Computed values

formula; symmetry; case; functional; remark; result
gas-phase protolysis Ni(CH2CHCH2)Cp + CH3OH → Ni(CH2CHCH2)(CH3O) + CpH; -; -; transition-state theory with Eckart tunneling on ωB97M-V//ωB97X-D3(BJ); this method missed its lab check on rates; "log10 of the fraction of collisions leading to reaction at 100 °C (high-pressure limit) -18.0; log10 of the fraction of collisions leading to reaction at 200 °C (high-pressure limit) -14.8; log10 of the fraction of collisions leading to reaction at 300 °C (high-pressure limit) -13.1; log10 of the fraction of collisions leading to reaction at 400 °C (high-pressure limit) -11.9"
SiO2 (amorphous, 4.1 surface OH per nm²); -; "Cl atom (in ClHSi; bonded to Si) of the adsorbed product of the step O-H* + O-SiHCl2* → (O)2SiHCl* + HCl (earlier: SiHCl3 binds at O-H and loses Cl as HCl), surface concentration Γ = 0.69 nm⁻²"; HSE06 ΔSCF on r2SCAN+rVV10 geometries; "its lab check passed, but had no case like this; one small patch, and a learned potential made the glass; the surface is metastable, as it has a lower form; the product may have lower forms"; BE(Cl 2p3/2) relative to E_vac of the surface prior to adsorption (single-line experimental calibration) 205.97 eV
4H-carborundum; P63mc; interstitial O adjacent to interstitial F (O_i–F_i), 4H polytype, charge 0, spin 1/2, about Cs symmetry, nucleus: F with 2 Si at 1.80 to 2.06 Å, part of the defect, 2.09 Å from the atom with the most spin; PBEsol on HSE06 geometries; this charge is never the stable one; spin-up minus spin-down electron count in the atom's Voronoi cell 0.041 electrons
the gas-phase ion-pair formation e⁻ + WCl5(NCO) → WCl4(NCO)⁺ + Cl⁻ + e⁻; -; -; ωB97M-V//ωB97X-D3(BJ); not checked against measurements; reaction threshold energy from thermochemistry at 0 K 6.93 eV
Al2Sc; Fd-3m; interstitial C (C_i); PBEsol + defect scattering theory; not checked against measurements; residual resistivity per atomic percent in the dilute limit 22.1 μΩ cm per at.%
diffusion of the Co vacancy along the Σ9 (221)[1-10] symmetric tilt grain boundary in fluorite CoSi2; -; -; PBEsol; not checked against measurements; "activation energy for migration along [1-10] 0.91 eV; activation energy for migration along [11-4] 1.96 eV; excess migration barrier over bulk for the easiest direction -1.65 eV; migration barrier in the easiest direction minus the bulk's, plus the segregation energy -2.45 eV"
tetragonal (P42/nmc) ZrO2 with Gd on 12.5% of the cation sites and F on 6.25% of the anion sites; -; stress-free, one quasi-random Zr28Gd4O60F4 cell; HSE06; "not checked against measurements; the tetragonal cell is distorted, and is tetragonal only on average; 4f levels left out"; theoretical energy gap (counting any defect levels) 5.72 eV
a shorted capacitor of polar (Pca21) Hf0.5Zr0.5O2 (001) between W(110) electrodes; -; 8 cation planes thick, ordered alloy, bcc W strained to fit the film, abrupt single-domain model, polarization counted from cubic fluorite, with 1/2 F added for each outermost cation at its top interface, polarized away from the top interface, at the interface that the polarization points toward; r2SCAN+rVV10; not checked against measurements; "area-normalised count of contacts from film hafnium to electrode tungsten 15.1 per nm²; shortest distance from a film hafnium atom to an electrode tungsten atom 2.84 Å; average contact length d_avg from hafnium in the film to tungsten in the electrode 3.29 Å"